Relaxed structures from a DFT study of a free-standing (001) film of 8 cation layers cut from tetragonal (P42/nmc) HfO2; indexed on a 3.6 × 3.6 × 5.2 Å cell, with 2 × (O replaced by 2 F) on each face per 25 Å² cell

They can include metastable forms, forms that only their symmetry keeps from distorting, and reference structures, such as a clean host or a free molecule. Many lattices were held, and may come from another functional. Learned potentials proposed many of the starting structures, and made any amorphous part.

A film (8 F, 16 Hf and 28 O atoms), relaxed in r2SCAN+rVV10:
52
Lattice="5.0421 0 0 0 5.0421 0 0 0 34.7" pbc="T T F"
F 1.137 3.771 6.975
O 1.722 1.256 7.228
F 3.629 3.214 7.506
F 4.246 0.553 7.681
Hf 0.337 2.246 8.109
Hf 2.403 4.799 8.262
O 1.116 3.571 9.474
F 3.971 1.804 9.709
O 1.365 1.081 9.759
O 3.479 4.251 9.998
Hf 5.005 0.094 10.933
Hf 2.432 2.673 10.981
O 3.681 1.233 12.037
O 1.173 3.954 12.036
O 1.195 1.443 12.388
O 3.647 3.736 12.469
Hf 2.45 0.096 13.485
Hf 4.956 2.587 13.53
O 3.684 1.378 14.583
O 1.185 3.829 14.569
O 1.185 1.304 14.986
O 3.685 3.908 15.015
Hf 4.96 0.085 16.075
Hf 2.432 2.609 16.062
O 3.711 1.347 17.127
O 1.159 3.866 17.136
O 1.189 1.357 17.564
O 3.68 3.855 17.575
Hf 2.438 0.087 18.619
Hf 4.954 2.61 18.646
O 3.655 1.357 19.687
O 1.224 3.853 19.714
O 1.145 1.353 20.113
O 3.742 3.857 20.136
Hf 4.98 0.085 21.173
Hf 2.428 2.591 21.213
O 3.83 1.394 22.232
O 1.08 3.844 22.314
O 1.291 1.359 22.66
O 3.61 3.866 22.666
Hf 4.891 2.607 23.719
Hf 2.428 0.034 23.767
O 3.313 1.561 24.702
O 1.441 3.674 24.942
F 0.717 1.066 24.988
O 3.994 3.923 25.226
Hf 2.765 2.637 26.438
Hf 0.277 4.702 26.591
F 1.969 0.794 27.018
F 4.351 1.411 27.192
O 1.267 3.318 27.473
F 3.793 3.903 27.725
